Simulation summary

crystal, symmetry, system, functional, remark, result
La-Rh-Ga compound LaRhGa, "P-62m, #189", "(10-10) face, 12.3 Å film", r²SCAN, -, vacuum work function 2.5 eV
V-Pd compound VPd, "P4/mmm, #123", "(110) face, 3.8 Å film", GGA-PBEsol, -, density of electronic states g(E) within roughly 0.2 eV on either side of the Fermi level 1.441 states/eV per atom
cadmium gallium tin oxide (CdGa₂SnO₆), "C2/c, #15", "bismuth atom occupying a tin lattice site, 1 in 4", r²SCAN+D3(BJ)-ATM, doubtful: it includes the strain energy of another functional's geometry, substitution energy 2.8 eV
barium zirconium niobium oxide (BaZrNb₂O₈), "P-3m1, #164", "(10-10) face, 5.1 Å film", SCAN, -, ionisation energy 6.4 eV
ordered AlP₀.₄Sb₀.₆(11-20), "R3m, #160", 6.2 Å film, GGA-PBEsol, -, surface energy 0.7 J m-2
Sc2InN, Cmcm, "(001) surface, 11.2 Å film", AM05, -, vacuum work function 3.0 eV
NiAu2Zn, P4/mmm, "neutral Au vacancy, 32-atom cell, from the pure elements", r²SCAN, -, energy of formation 1.1 eV
Sn3SiS6, R3, -, HSE, -, electron effective mass 0.74 m_e
barium manganese oxide (Ba₂MnO₃), "C2/c, #15", "nitrogen atom occupying an oxygen lattice site (site 2 of 4), 1 in 12", r²SCAN+rVV10, not the ground state, net magnetic moment of the simulation cell (spin only) 19 μB; largest local spin magnetic moment μ_spin 3.980 μB
MgCu2Zn4, I4/mmm, "(101) surface, 7.7 Å film", LDA, -, density of electronic states g(E) within roughly 0.2 eV on either side of the Fermi level 0.370 states/eV per atom
Hf-Pd-Ga compound HfPd₃Ga₂, "P-3m1, #164", "copper atom occupying a palladium lattice site (next to 7 Ga, 1 Hf and 6 Pd), 1 in 18", PET-MAD-S 1.6 (machine-learned potential), -, substitution energy 1.2 eV
Zr3TaC2, P-3m1, -, r²SCAN, -, cell volume per atom 16 A^3/atom
PtSrTeO₆, "P312, #149", "neutral interstitial strontium, 27-atom cell, from the pure elements", r²SCAN, -, energy of formation -1.9 eV
hafnium niobium carbide (Hf₂Nb₂C₃), "C2/m, #12", "(001) face, 10.7 Å film", r²SCAN, -, surface energy 2.4 J m-2
La2Ir3Ga, R-3m, "neutral Ga-on-Ir antisite, 24-atom cell", HSE, -, density of electronic states g(E) within roughly 0.4 eV on either side of the Fermi level 0.416 states/eV per atom
HfZrCTe, P-3m1, "(11-20) surface, 7.0 Å film", HSE, -, density of electronic states g(E) within roughly 0.2 eV on either side of the Fermi level 0.430 states/eV per atom